| compound | symmetry | functional | remark | result |
|---|---|---|---|---|
| Pd(BF4)2 | C2/m | r²SCAN+rVV10 shifted to the HSE06 gap | - | refractive index n (λ → ∞) 1.48; high-frequency relative permittivity 2.18; index of refraction at 589 nm 1.49; long-wavelength birefringence 0.112; Δn(589 nm) 0.126; Abbe number (ν_d) 48 |
| MnPt7 | No. 225 | r2SCAN meta-GGA | metallic, and in good metals electrons carry most of the heat | bulk-to-shear modulus ratio 3.52; longitudinal sound velocity 4.20 km/s; transverse wave speed c_T 1.91 km/s; average sound velocity 2.15 km/s; Debye temp. 259 K; minimum phonon thermal conductivity 0.73 W/(m·K) |
| CsKRb4Sb2 | No. 187 | r²SCAN+rVV10 | - | average Bader charge of Cs 0.60 e; average Bader charge of Rb 0.68 e; average Bader charge of K 0.71 e; average Bader charge of Sb -2.01 e |
| BiI2LaY | No. 156 | r²SCAN+rVV10 | - | enthalpy of formation -1.4 eV/atom |
| V5Zn | No. 65 | r2SCAN meta-GGA | - | magnetic moment 0.0 μ_B/atom |
| C10H8F3NO3S | No. 4 | r²SCAN+rVV10 shifted to the HSE06 gap | - | direct-transition absorption onset at α = 1 × 10⁴ cm⁻¹ 5.40 eV; calculated absorption threshold measured from the band-gap energy 0.07 eV; direct-transition absorption onset at α = 10 × 10⁴ cm⁻¹ 5.41 eV; direct-transition absorption coefficient α(589 nm) 0.00 per μm; ideal solar cell efficiency for a 0.5 μm thick absorber with direct absorption only 0.0 % |
| Ga3PtSr3 | No. 12 | r2SCAN meta-GGA | - | magnetic moment 0.0 μ_B/atom |
| Ag3Au12Mn | No. 123 | r2SCAN meta-GGA | - | density of states at the Fermi level 0.27 per eV per atom |